{"formula": "Al-doped 4H-SiC (N_Al = 10^18.4 cm⁻³, T_growth = 1850 °C, anion share = 1)", "xc": "Our DFT code (r²SCAN)", "base-10 logarithm of the hole concentration per cm³": 17.75, "log₁₀ of the charge carried by compensating defects in e per cm³": 12.26, "dopant chemical potential relative to saturation [eV]": -1.45}
{"formula": "silicon-doped BAs containing 25 mol% BP, with a dopant concentration of 10^17.5 cm⁻³, grown at 900 °C and anion share 0", "xc": "Our DFT code (r²SCAN)", "base-10 logarithm of the hole concentration per cm³": 17.40, "acceptor depth [eV]": 0.0530, "dopant chemical potential relative to saturation [eV]": -0.587}
{"formula": "WSe2, doped with 10^20.6 cm⁻³ Ta, grown at 950 °C with anion share 0.6", "xc": "VASP (PBEsol)", "base-10 logarithm of the hole concentration per cm³": 20.60, "acceptor depth [eV]": 0.0789, "dopant chemical potential relative to saturation [eV]": -0.342}
{"formula": "10^16.2 cm⁻³ Zn-doped GaSe from growth at 900 °C and anion share 0.7", "xc": "Our DFT code (r²SCAN)", "base-10 logarithm of the hole concentration per cm³": 16.01, "log₁₀ of the charge carried by compensating defects in e per cm³": 14.76, "solid solubility as log10(atoms/cm³)": 18.84, "dopant chemical potential relative to saturation [eV]": -0.816}
{"formula": "gallium-doped germanium grown at 800 °C with a dopant concentration of 10^19.75 cm⁻³", "xc": "Our DFT code (r²SCAN)", "base-10 logarithm of the hole concentration per cm³": 19.75, "acceptor depth [eV]": 0.00847, "dopant chemical potential relative to saturation [eV]": -0.740}
{"formula": "10^18.2 cm⁻³ Cd-doped GaAs from growth at 800 °C and anion share 0.3", "xc": "VASP (PBEsol with hybrid band edges)", "base-10 logarithm of the hole concentration per cm³": 18.09, "log₁₀ of the charge carried by compensating defects in e per cm³": 13.39, "dopant chemical potential relative to saturation [eV]": -0.114}
{"formula": "10^20.67 cm⁻³ As-doped WS2 from growth at 1100 °C and anion share 0.9", "xc": "Our DFT code (r²SCAN)", "base-10 logarithm of the hole concentration per cm³": 20.66, "acceptor depth [eV]": 0.110, "dopant chemical potential relative to saturation [eV]": 1.84}
{"formula": "GaP, doped with 10^17.35 cm⁻³ Mg, grown at 1000 °C with anion share 0.75", "xc": "HSE (33% exact exchange) defect energies in mass action", "base-10 logarithm of the hole concentration per cm³": 17.31}